First-principles data

[PBEsol] As substituting for Si at the Σ7 (321)[-111] symmetric tilt grain boundary in diamond-cubic Si, q = 0, 1 solute atom per 1.66 nm² (remark: not checked against measurements; a carrier is delocalized, so it depends on the cell's size): min E_seg vs. substitutional solute in bulk Si (E_seg < 0: segregation favored) = -0.23 eV
[rev-vdW-DF2] isolated Ni atom on a single WSe2 layer, unreacted on the surface (remark: the same calculation in r2SCAN+rVV10 missed its lab check; the program warned about an electronic state): adatom binding energy E_b, free-atom reference (positive = bound) = 2.79 eV
[r²SCAN on PBEsol geometries] Rh (space group Fm-3m, #225), random distribution of interstitial carbon, 12.0 for every 100 atomic sites of the perfect crystal: estimated relative weight of Rh states in the Fermi-level PDOS = 100 %, estimated relative weight of C states in the Fermi-level PDOS = 0.0 %
[r²SCAN + a Boltzmann size-effect model] LiAg2Ge (lithium silver germanide) (space group Fm-3m, #225), (110) single crystal, transport along [1-10], fully diffuse surface scattering (p = 0) (remark: not checked against measurements; its bulk resistivity comes from a calculation that missed its lab check; the phonons aren't converged): film resistivity ρ at t = 5 nm, T = 295 K = 23.0 uOhm cm, film resistivity ρ at t = 10 nm, T = 295 K = 18.2 uOhm cm, film resistivity ρ at t = 20 nm, T = 295 K = 15.6 uOhm cm